DFT results

## Si3C (space group P-4m2), neutral Si interstitial, 32-atom cell, Si-rich
BLYP results
remark: doubtful: it includes the strain energy of another functional's geometry
E_f: 3.23 eV

## ZrTiGeSi3 (space group C2), (100) surface, 8.7 Å film
PBEsol results
work function φ: 4.10 eV

## rhombohedral ordered HgS0.5Te0.5 (space group R3m), antimony substituting for sulfur, 1 in 7
MACE-MPA-0 (machine-learned potential) results
energy of substitution: 0.46 eV

## tetragonal iridium(IV) oxide (space group P4_2/mnm), (100) facet, 6.7 Å film
vdW-DF-cx results
work function φ: 6.32 eV

## rhombohedral SnCdS3 (space group R-3)
PBEsol results
remark: doubtful: the gap is so narrow that the bands may be inverted
hole effective mass mh* harmonically averaged over directions: 0.790 m_0

## rhombohedral Tl4CdAs4Se (space group R3m)
r2SCAN results
remark: doubtful: it includes the strain energy of another functional's geometry
ΔHf: -0.08 eV per atom

## rhombohedral aluminum(III) oxide (space group R-3), (11-20) facet, 4.8 Å film
HSE06@PBE results
calculated Eg: 5.13 eV
experiment: bulk Al2O3 (phase not stated): band gap = 8.8 eV (approximate)

## tetragonal CdTi2 (space group I4/mmm), (110) facet, 10.1 Å film
LDA results
calculated Eg: 0.00 eV